Calculated properties

With GGA-PBE, we obtain for the (101) surface plane of Bi₂Cu [I4/mcm, No. 140] (11.0 Å thick film) (remark: doubtful) a near-Fermi-level density of states (DOS, window half-width ≈ 0.2 eV) of 0.457 states/eV per atom.
With r2SCAN+D3(BJ), we obtain for a 2D slab of SSeTi [P3m1, No. 156] (thickness 1 layer) a near-Fermi-level density of states (DOS, window half-width ≈ 0.2 eV) of 0.145 states/eV per atom.